First-principles data

Compound; Symmetry; System; Theory; Remark; Result
ordered Hf0.6Zr0.4N; C2/m; +3% biaxial strain in the (001) plane; PBEsol; -; near-Fermi-level density of states (DOS, window half-width ≈ 0.2 eV) 0.336 states/eV per atom
ReSSe; P63mc; -; r2SCAN+rVV10; doubtful: it relaxed to a cell whose proportions differ from the given one's by over 8%; near-Fermi-level density of states (DOS, window half-width ≈ 0.2 eV) 0.932 states/eV per atom
Sn8AuPd; C222; -; LDA; -; near-Fermi-level density of states (DOS, window half-width ≈ 0.2 eV) 0.446 states/eV per atom
TaBiSe4; -; ultrathin sheet, -1% uniaxial strain in its plane, at right angles to a shortest lattice vector; PBEsol; -; "near-Fermi-level density of states (DOS, window half-width ≈ 0.2 eV) 0.323 states/eV per atom; elastic strain energy 0.840 meV/atom; uniaxial membrane stress (negative in compression) -0.588 N/m"
SiSn; Cm; +0.75% uniaxial strain along [010]; LDA; -; "near-Fermi-level density of states (DOS, window half-width ≈ 0.2 eV) 0.064 states/eV per atom; elastic strain energy 0.448 meV/atom; stress along the uniaxial loading direction (positive for tension) 0.723 GPa"
GaCuO2; P4mm; -; LDA; -; "near-Fermi-level density of states (DOS, window half-width ≈ 0.2 eV) 0.343 states/eV per atom; ⟨vF⟩ 5.353 10⁵ m/s"
ordered Nb0.25Ta0.75P; Pm; +2.4% uniaxial strain along [100]; PW91; -; near-Fermi-level density of states (DOS, window half-width ≈ 0.2 eV) 0.442 states/eV per atom
NiSbTe4; P2/m; -; PBEsol; -; near-Fermi-level density of states (DOS, window half-width ≈ 0.2 eV) 0.587 states/eV per atom
PdAu3Sn; P3m1; -; rev-vdW-DF2; -; near-Fermi-level density of states (DOS, window half-width ≈ 0.2 eV) 0.420 states/eV per atom
B2NP; P-3m1; -; r2SCAN+rVV10; -; "near-Fermi-level density of states (DOS, window half-width ≈ 0.2 eV) 0.269 states/eV per atom; ⟨vF⟩ 10.27 10⁵ m/s"
MoTaS3Se; P3m1; +1% biaxial strain in the (0001) plane; PBE+D3(BJ); -; "near-Fermi-level density of states (DOS, window half-width ≈ 0.2 eV) 0.424 states/eV per atom; elastic strain energy 2.691 meV/atom; direction-averaged in-plane stress σip (positive for tension) 2.461 GPa"
CoFeCaAs2; I-4m2; -; PBEsol; -; near-Fermi-level density of states (DOS, window half-width ≈ 0.2 eV) 0.558 states/eV per atom